Calculated properties

crystal; method; remark; result
vapor-phase conversion of MoOCl₄ and Al(CH₃)₃ into MoO(CH₃)Cl₃ and Al(CH₃)₂Cl by exchange of ligands; PBE0-D3(BJ)//ωB97X-D3(BJ); not checked against measurements; enthalpy change of the reaction at 298 K -82.5 kJ/mol
the gas-phase oxidative addition IrCl(CO)2 + SiH2Cl2 → Ir(SiH2Cl)Cl2(CO)2; PBE0-D3(BJ)//ωB97X-D3(BJ); the same calculation in ωB97M-V missed its lab check on transition metals' reaction enthalpies; enthalpy change of the reaction at 298 K -80.2 kJ/mol
gas-phase reaction IrI3 + H2 → IrHI2 + HI; ωB97M-V//PBE0-D3(BJ); "not checked against measurements; a ground state's spin is unsure"; "reaction enthalpy ΔHr at T = 298 K 16.5 kJ/mol; G(products) − G(reactants) at 298 K and 1 bar 8 kJ/mol; G(products) − G(reactants) at 500 K and 1 bar 2 kJ/mol; G(products) − G(reactants) at 700 K and 1 bar -4 kJ/mol"
gas-phase reaction RuH2(PF3)4 + NH3 → RuH(NH2)(PF3)4 + H2; ωB97M-V//PBE0-D3(BJ); "not checked against measurements; a species has a lower, rearranged form"; "reaction enthalpy ΔHr at T = 298 K 195.2 kJ/mol; G(products) − G(reactants) at 298 K and 1 bar 205 kJ/mol; G(products) − G(reactants) at 500 K and 1 bar 212 kJ/mol; G(products) − G(reactants) at 700 K and 1 bar 217 kJ/mol"